Calculations on a silicon dangling bond with back bonds to two oxygen atoms and one silicon atom near the interface of SiO2 with Si0.75Ge0.25(110) strained to match the silicon lattice (1.4 Å into the amorphous SiO2 from interface 1, total charge -1, reaction: Si-H → H in one of that atom's back bonds) with HISS (remark: one path at one site in one model; the bonds that change differ from those named; the reactants have a lower arrangement; the same calculation in HSE06 missed its lab check) yield an energy of the initial state relative to the neutral passivated site alone and an electron at the conduction edge of Si0.75Ge0.25 of 2.69 eV.